Calculated properties

Compound; System; Theory; Remark; Result
melt-quenched amorphous InGaZnO4 (quench rate 3 K/ps); "O atom (bonded to 1 In and 3 Zn; 2.79 Å from the defect) at an O vacancy (charge +2; the missing O was bonded to 3 In; nearest metals In at 2.2 Å, In at 2.3 Å, In at 2.4 Å, Zn at 2.8 Å and Ga at 3.4 Å)"; HSE06 on r2SCAN geometries; "such values missed their lab check; a learned potential made the glass; includes a lasting rearrangement of the glass; the sign means little, as η is near 1"; electric quadrupole coupling constant C_Q of the O-17 nucleus 2.85 MHz
amorphous In-Ga-Zn-O (In:Ga:Zn = 4:1:1); "O atom (bonded to 2 In and 1 Ga; 2.77 Å from the defect) at an O vacancy holding one H (charge +1; as H on metal; the missing O was bonded to 3 In and 1 Ga; nearest metals In at 2.2 Å, In at 2.3 Å, Zn at 2.8 Å, In at 2.8 Å and Ga at 3.3 Å)"; r2SCAN; "such values missed their lab check; a learned potential made the glass"; "electric quadrupole coupling constant C_Q of the O-17 nucleus 5.00 MHz; EFG asymmetry parameter η 0.23"
amorphous In-Ga-Zn-O (In:Ga:Zn = 1:3:2); "O atom (bonded to 2 In and 2 Ga; 3.93 Å from the defect) at an O vacancy (charge +2; the missing O was bonded to 2 Ga and 1 Zn; nearest metals Ga at 2.3 Å, Zn at 2.7 Å, Ga at 3.2 Å, Ga at 3.4 Å and Zn at 3.5 Å)"; HSE06 on r2SCAN geometries; "such values missed their lab check; a learned potential made the glass"; electric quadrupole coupling constant C_Q of the O-17 nucleus 3.04 MHz
amorphous GaZnO_x (Ga/Zn = 2/1); O atom (bonded to 2 Ga and 1 Zn at 1.81 to 1.99 Å) (the highest in coupling of 3 such), no defects, quench #1; LAK on r2SCAN geometries; "such values missed their lab check; a learned potential made the glass"; electric quadrupole coupling constant C_Q of the O-17 nucleus 5.06 MHz
amorphous In-Ga-Zn-O (In:Ga:Zn = 2:2:1); "O atom (bonded to 2 In and 1 Ga; 3.73 Å from the defect) at interstitial H (charge -1; as H on metal; nearest metals In at 1.8 Å, In at 2.0 Å, Ga at 2.8 Å, In at 3.1 Å and Zn at 3.2 Å)"; HSE06 on r2SCAN geometries; "such values missed their lab check; a learned potential made the glass; usually not the lowest form at this charge"; electric quadrupole coupling constant C_Q of the O-17 nucleus 4.41 MHz
amorphous In-Ga-Zn oxide (In:Ga:Zn = 5:1:3); "O atom (bonded to 3 In and 1 Zn; 3.84 Å from the defect) at interstitial H (charge -1; as a hydroxyl; nearest metals Zn at 2.6 Å, In at 2.8 Å, In at 2.9 Å, In at 3.1 Å and In at 3.1 Å)"; LAK on r2SCAN geometries; "such values missed their lab check; a learned potential made the glass; metals trap two of the electrons, and in HSE06 such forms are almost never as stable as charge +1; includes a lasting rearrangement of the glass"; electric quadrupole coupling constant C_Q of the O-17 nucleus 2.94 MHz
amorphous In-Ga-Zn oxide (In:Ga:Zn = 1:2:1); "O atom (bonded to 3 In and 1 Zn; 3.26 Å from the defect) at an O vacancy (charge 0; the missing O was bonded to 1 In, 2 Ga and 1 Zn; nearest metals Ga at 1.6 Å, In at 1.7 Å, Ga at 2.5 Å, Zn at 2.6 Å and In at 3.8 Å)"; r2SCAN; "such values missed their lab check; a learned potential made the glass"; "electric quadrupole coupling constant C_Q of the O-17 nucleus -3.41 MHz; EFG asymmetry parameter η 0.11"
amorphous In-Ga-Zn-O (In:Ga:Zn = 1:3:6); "O atom (of a hydroxyl; neighbours Ga at 2.06 Å (which has 5 O), Zn at 2.07 Å (4 O), In at 2.36 Å (5 O); H at 0.976 Å; 0.98 Å from the defect) at an O vacancy holding two H (charge +2; as one H on metal and a hydroxyl; the missing O was bonded to 1 In, 1 Ga and 1 Zn; nearest metals Ga at 2.1 Å, Zn at 2.5 Å, In at 2.7 Å, Zn at 3.3 Å and Ga at 3.5 Å)"; r2SCAN; "such values missed their lab check; a learned potential made the glass"; "electric quadrupole coupling constant C_Q of the O-17 nucleus -5.58 MHz; EFG asymmetry parameter η 0.54"